Computed values

## GaBNAs [P-6m2], +2% [11-20] uniaxial strain, lateral dimensions fixed
HSE06@PBE results
calculated minimum direct energy gap: 1.258 eV